First-principles data

1. splitting of HCOOH* into HCO* and OH* on the (101̄5) face of ruthenium with preadsorbed oxygen at 8.9 × 10¹⁴ cm⁻², 1.35 nm² of surface per periodic cell: harmonic transition-state theory on rev-vdW-DF2 (remark: this method missed its lab check on clean surfaces' barriers; the layer rearranges into a higher form than its reference, and a lower one may exist; the barrier may be too high, as the path starts above the reactants' lowest state; the search may have missed a lower arrangement of the layer) log10 of the reverse rate constant in s⁻¹ at 300 °C, per site at unit coverages 3.7